formula, case, functional, result
[Fe(C2O4)3]³⁻ in aqueous solution, "octahedral, sextet, ligand bound by 6 carboxyl O; ligand, in any protonation state: oxalate", B3LYP-D4/C-PCM with 12 explicit outer waters, mean bond length from Fe to the ligand's carboxyl O 2.032 Å; number of hydrogen bonds donated to the outer waters 0.00; number of hydrogen bonds accepted from the outer waters 11
[Fe(C6H5O7)(H2O)3]- (solvent: water), "octahedral, quintet, ligand bound by 1 alcohol OH and 2 carboxyl O, protonated at coordinated alcohol O; ligand, in any protonation state: citrate", B3LYP-D4/C-PCM with 12 explicit outer waters, mean bond length from Fe to the ligand's carboxyl O 2.119 Å; mean bond length from Fe to the ligand's alcohol OH 2.224 Å; mean bond length from Fe to water 2.141 Å; number of hydrogen bonds donated to the outer waters 6; number of hydrogen bonds accepted from the outer waters 9